DFT results

1. Bi₃Zr₅P (P6₃/mcm): GGA-PBE formation enthalpy -0.64 eV per atom
2. Ta₂FeBa₃O₉ (C2/m): PBE+U formation enthalpy -3.24 eV per atom